DFT results

With PBEsol, we obtain for ordered Cd0.4Hg0.6Se0.4Te0.1S0.5 (No. 6) a heat of formation of -0.31 eV per atom.
With BLYP+D3, we obtain for ordered Mg0.5Cd0.25Hg0.25Se0.25Te0.75 (No. 6) a heat of formation of -0.74 eV per atom.